| formula | symmetry | case | functional | result |
|---|---|---|---|---|
| W2ZrS6 (tungsten zirconium sulfide) | P3m1 | (0001) biaxial strain, ε = -1.5% | PBE+D3(BJ) | energy relative to the unstrained cell 7.043 meV/atom; mean in-plane stress, positive in tension -4.081 GPa |
| TaWCo6 | P4/mmm | -1.2% biaxial strain in the (001) plane | SevenNet-0 (machine-learned potential) | energy relative to the unstrained cell 2.587 meV/atom; mean in-plane stress, positive in tension -3.044 GPa |
| As2Sb2SeTe5 | Pm | (001) biaxial strain, ε = +0.5% | PBE+D3(BJ) | energy relative to the unstrained cell 0.325 meV/atom; mean in-plane stress, positive in tension 0.388 GPa |
| CdZnSe2 (cadmium zinc selenide) | P3m1 | uniaxial strain ∥ [1-100]: -1% | DFT (PBEsol) | energy relative to the unstrained cell 0.481 meV/atom; uniaxial stress, positive in tension -0.532 GPa |
| SrPbHfTiO6 | Pmm2 | -1.2% uniaxial strain along [100] | PET-MAD-S 1.6 (machine-learned potential) | energy relative to the unstrained cell 1.383 meV/atom; uniaxial stress, positive in tension -2.741 GPa |
| Nb2AsP | Pc | -0.5% uniaxial strain along [100] | r2SCAN meta-GGA | energy relative to the unstrained cell 0.499 meV/atom; uniaxial stress, positive in tension -1.792 GPa |
| wurtzite InN | P63mc | +2% biaxial strain in the (10-10) plane | PBE+D3 | energy relative to the unstrained cell 7.777 meV/atom; mean in-plane stress, positive in tension 4.143 GPa |
| WSSe | Pm | (001) biaxial strain, ε = -3.6% | PBE+D3(BJ) | energy relative to the unstrained cell 43.22 meV/atom; mean in-plane stress, positive in tension -10.98 GPa |